Computed values

When the monoclinic ordered InCl₀.₆I₀.₄ (010) surface (C2/m, monoclinic) (9.5 Å film) is calculated with DFT-HSE06, the surface formation energy is 0.1 J/m^2. When a neutral In interstitial in Zr2Rh2In (P4/mbm) (30-atom cell) is calculated with DFT-r2SCAN, the maximum host-atom displacement Δr_max is 2.572 Å. When a sheet of Sn2ZnO3 (Pmn21) (1 layer) is calculated with r2SCAN+D3(BJ), the mean nearest-neighbour (NN) spacing is 1.999 Å, the thickness excluding van der Waals radii is 4.404 Å, the lattice parameter a is 3.377 Å and the unit-cell parameter b is 9.748 Å. When an Er dopant on a Hf site in cubic Hf₃N₄ (1 in 12) is calculated with DFT-PBEsol (remark: doubtful), the total spin magnetic moment of the cell is 3.276 Bohr magnetons and the largest local magnetic moment (spin contribution) is 2.842 Bohr magnetons. We ran rev-vdW-DF2 on a Cs dopant on a Ba site in hexagonal BaSi₂ (P6/mmm, hexagonal) (6.25% Cs) and found that its DOS within ~0.4 eV of EF is 0.470 states/eV per atom. We ran DFT-PBEsol on a Mo dopant on a Ti site in tetragonal GaZn₂Ir₄Ti (P4/mmm, tetragonal) (1 in 4) and found that its energy of substitution is 2.5 eV. We ran MACE-MPA-0 (machine-learned potential) on the hexagonal PtMnGe (11-20) surface (P-6m2, hexagonal) (6.4 Å film) and found that its surface formation energy is 1.2 J/m^2. We ran DFT-HSE06 on trigonal Au₄Y₂Mg₃ (P-3m1, trigonal) and found that its DOS within ~0.2 eV of EF is 0.474 states/eV per atom. When the tetragonal CuPdHf (100) surface (I4mm, tetragonal) (8.4 Å film) is calculated with DFT-r2SCAN, the DOS within ~0.2 eV of EF is 0.683 states/eV per atom. When the (110) surface of RbAlO2 (I-42d) (11.9 Å film) is calculated with DFT-HSE06, the valence band maximum below the vacuum level is 5.6 eV. We ran DFT-PBEsol on the neutral Zr vacancy in tetragonal ordered ZrIn₀.₅Al₀.₅ (P4/mmm, tetragonal) (32-atom cell) (remark: doubtful: the average over energy may be far from the value at the Fermi level itself, and can even change the other way) and found that its DOS within ~0.4 eV of EF is 0.680 states/eV per atom. We ran r2SCAN+SOC on VWMoRu (F-43m) and found that its average volume per atom is 15 Å3/atom. We ran DFT-r2SCAN on HfZr3N2 (Amm2) and found that its lattice parameter a is 3.290 Å, its unit-cell parameter b is 7.661 Å, its cell length c is 7.591 Å, its ρ is 8.335 g/cc, its mean nearest-neighbour (NN) spacing is 2.249 Å and its shortest interatomic distance is 2.231 Å. We ran DFT (LDA) on a Pb dopant on an Al site in rhombohedral AlCrF₆ (R-3, rhombohedral) (1 in 4) and found that its calculated largest spacing between adjacent energy levels near the Fermi level is 1.074 eV and its calculated occupied-unoccupied gap is 0.124 eV. We ran DFT-r2SCAN on V substituting for Zr in ZrTi2NiSi4 (Pm) (1 in 4) (remark: doubtful: the average over energy may be far from the value at the Fermi level itself, and can even change the other way) and found that its DOS within ~0.4 eV of EF is 0.527 states/eV per atom. When tetragonal InNa₄Br₅ (I4/m, tetragonal) is calculated with SevenNet-l3i5 (machine-learned potential), the lowest zone-center optical phonon frequency (negative if imaginary) is 31.12 1/cm.